First-principles data

Calculations on ordered Hf0.5Ti0.5VO4 in Cm (+2.4% biaxial strain in (010), no Poisson relaxation) with DFT (PBEsol) yield a maximum spin magnetic moment on a single atom of 0.804 μ_B, a strain energy of 14.14 meV per atom and an average in-plane stress (σxx + σyy)/2 (tensile > 0) of 7.641 GPa.

With GW (G0W0@PBE), we obtain for galena (lead(II) sulfide) a calculated energy gap of 0.6 eV. When it is measured, the band gap is 0.42 eV (NaCl type, 300 K, direct).

With PW91, we obtain for diamond cubic Si in Fd-3m a calculated energy gap of 0.6 eV. As measured, Si (Fd-3m) has a band gap of 1.11 eV (diamond, 298 K).

Calculations on Au4BiIn in R3 with DFT (PBEsol) yield a cell length a of 5.561 angstrom, a cell parameter along the c axis of 13.67 angstrom, a crystal density of 15.13 g/cc, a mean nearest-neighbour distance of 2.866 angstrom and a shortest center-to-vertex distance in the Au coordination polyhedron of 2.808 angstrom.

Calculations on ordered Mg0.75Hg0.25O in Cmmm with DFT (PBE) yield a crystal density of 6.304 g/cc, a mean nearest-neighbour distance of 2.163 angstrom, a cell length a of 6.365 angstrom, a unit-cell edge length b of 8.903 angstrom, a cell parameter along the c axis of 3.138 angstrom and an avg. NN distance at the Hg site (6 neighbors) of 2.374 angstrom.

Calculations on BiNa4O6V in C2/c with r2SCAN meta-GGA yield a net spin moment of 0.0 μB per atom.

Calculations on GeNi3PdSi in Pmma (4.5 GPa) with DFT (PBE) yield a cell length a of 4.967 angstrom, a unit-cell edge length b of 3.679 angstrom, a cell parameter along the c axis of 8.078 angstrom, a crystal density of 8.621 g/cc, a mean nearest-neighbour distance of 2.375 angstrom and a shortest center-to-vertex distance in the Pd coordination polyhedron of 2.416 angstrom.

With r2SCAN meta-GGA, we obtain for cubic LaAlO3 in Pm-3m (-2% biaxial strain in the (111) plane) a min. optical phonon freq. at Γ (imag. as negative) of 157.0 cm^-1.